Calculated properties

C4H6ClLiO6 (P-1) | GW (G0W0@r²SCAN) | calculated smallest direct band-gap energy E_g,dir 9.45 eV | quasi-particle pole strength at the valence band top 0.82 | Z_CBM 0.84
VO(SeO4) (C2/c) | r2SCAN meta-GGA | calculated smallest direct band-gap energy E_g,dir 0.55 eV
(H3O)UO2(HSeO3)(SeO4) (P21/c) | HSE06 hybrid DFT | calculated smallest direct band-gap energy E_g,dir 4.47 eV | calculated electronic band gap E_g with SOC included 4.20 eV | calculated minimum direct band gap with spin-orbit coupling 4.20 eV
Rb3BS3 (P21/c) | HSE06 hybrid DFT | calculated smallest direct band-gap energy E_g,dir 3.73 eV | calculated electronic band gap E_g with SOC included 3.70 eV
KUI6 (C2/m) | HSE06 hybrid DFT | calculated smallest direct band-gap energy E_g,dir 1.73 eV
CsKCd2Sb2 (P-3m1) | HSE06 hybrid DFT | calculated smallest direct band-gap energy E_g,dir 0.80 eV | calculated electronic band gap E_g with SOC included 0.57 eV | calculated minimum direct band gap with spin-orbit coupling 0.57 eV
Ag2SnGeTe4 (Fmm2) | HSE06 hybrid DFT | calculated smallest direct band-gap energy E_g,dir 0.61 eV | calculated electronic band gap E_g with SOC included 0.25 eV | calculated minimum direct band gap with spin-orbit coupling 0.51 eV
Na3MnIn3Br8 (R-3m) | r²SCAN+U+rVV10 | calculated smallest direct band-gap energy E_g,dir 2.67 eV